alpha-gallium nitride, Au_Ga, charge -1, spin 1/2, about C3v symmetry, nucleus: Ga with 4 N at 1.92 to 1.96 Å, 3.21 Å from the atom with the most spin, mean of 3 alike; HSE06 (remark: the isotropic part lacks core polarization); principal ⁶⁹Ga hyperfine value (smallest in size): -43.6 MHz; principal ⁶⁹Ga hyperfine value (middle in size): -46.3 MHz; principal ⁶⁹Ga hyperfine value (largest in size): -46.9 MHz
clean p(2×2)-reconstructed Si(100) surface with asymmetric (buckled) dimers after uptake of 3.4 I atoms/nm², 1.18 nm² slab cell; r2SCAN+rVV10; number of broken back bonds in the cell: 0